| Crystal | Space group | System | Functional | Remark | Result |
|---|---|---|---|---|---|
| single gas-phase pair of neutral Ge and Ag atoms | - | lowest potential curve found, separated-atom asymptote set to zero | scalar-relativistic MP2 | not checked against measurements | pair interaction energy at an interatomic distance of 0.8 Å 428.3 eV; pair interaction energy at an interatomic distance of 0.9 Å 270.1 eV; pair interaction energy at an interatomic distance of 1 Å 168.8 eV; pair interaction energy at an interatomic distance of 1.1 Å 103.9 eV; pair interaction energy at an interatomic distance of 1.2 Å 64.09 eV; pair interaction energy at an interatomic distance of 1.3 Å 39.61 eV |
| Si0.5Ge0.5(100)-(2×1) with its dimer atoms each bearing one Cl | - | etch step (*Ge)(*Si)SiCl2 → the surface without it + SiCl2(g) (SiCl2 leaving; once the site has reacted with 1 HCl), surface area of 1.22 nm² per cell | HSE06-D3(BJ)//r²SCAN+rVV10 with a ωB97M-V cluster correction | not checked against measurements; includes the strain of a crowded layer; one random arrangement of the alloy; the product is barely a minimum | reaction energy to the adsorbed products, before desorption 2.31 eV |
| the reaction HCl* → Cl* + H* on Si-terminated CoSi2(111) precovered with 8.1 Cl per nm² | - | 1.12 nm² cell | harmonic transition-state theory on r²SCAN+rVV10//rev-vdW-DF2 | the same calculation in rev-vdW-DF2 missed its lab check on clean surfaces' barriers; the surface itself rearranges; the barrier may be too high, as the path starts above the reactants' lowest state | 200 °C forward rate constant, log10(k/s⁻¹) -8.1; 300 °C forward rate constant, log10(k/s⁻¹) -4.8; 400 °C forward rate constant, log10(k/s⁻¹) -2.6; log10 of the reverse reaction rate per site in s⁻¹ at unit coverages and 300 °C 1.4 |
| vapor-phase InCl3(PH3) splitting into neutral InCl3 and PH3 fragments | - | - | CCSD(T)//ωB97X-D3(BJ) | not checked against measurements | BDE at 0 K 0.69 eV |
| amorphous gallium zinc oxide with an atomic Ga:Zn ratio of 2:1 | - | Zn atom (bonded to 4 O; 3.75 Å from the defect) at an O vacancy holding one H (charge +1; as H on metal; the missing O was bonded to 3 Ga; nearest metals Ga at 1.8 Å, Ga at 2.0 Å, Ga at 2.3 Å, Ga at 3.3 Å and Zn at 3.4 Å) | LAK on r²SCAN geometries | such values missed their lab check; a learned potential made the glass | ⁶⁷Zn C_Q -9.9 MHz |
| wurtzite GaN | P63mc | interstitial F next to interstitial H, in its lowest form at each charge | HSE06 hybrid DFT | not checked against measurements | change in defect formation energy at -1.5% volumetric strain under hydrostatic deformation, charge state 0 239 meV; change in defect formation energy at +1.5% volumetric strain under hydrostatic deformation, charge state 0 -232 meV; E_form(ε_biax = -2%) − E_form(ε_biax = 0), (001) plane, q = 0 228 meV; E_form(ε_biax = +2%) − E_form(ε_biax = 0), (001) plane, q = 0 -228 meV; strain-induced shift in formation energy for the lowest-energy defect orientation, uniaxial stress along [100], -1% strain, q = 0 38 meV; strain-induced shift in formation energy for the lowest-energy defect orientation, uniaxial stress along [100], +1% strain, q = 0 -42 meV |
| CpH adsorbed on Ru(10-11) | - | - | r²SCAN+rVV10//rev-vdW-DF2 | the same calculation in rev-vdW-DF2 missed its lab check; some starts fell apart, so it may be short-lived | adsorption energy, with more negative values meaning stronger binding -3.17 eV; E_form using CH4 gas and H2 gas as references 3.60 eV |
| vacuum-separated ZrO2 (112) slab containing 8 cation planes and constructed from the tetragonal structure (space group P42/nmc) | - | bare slab, Miller indices for a 3.6 × 3.6 × 5.2 Å cell | r²SCAN+rVV10 | not checked against measurements; it may have no barrier to the lower form; only metastable | effective coordination number (ECoN) of cation layer 1, counted from the surface (average of the two surfaces) 5.0; effective coordination number (ECoN) of cation layer 2, counted from the surface (average of the two surfaces) 6.7; effective coordination number (ECoN) of cation layer 3, counted from the surface (average of the two surfaces) 6.8; effective coordination number (ECoN) of cation layer 4, counted from the surface (average of the two surfaces) 7.0 |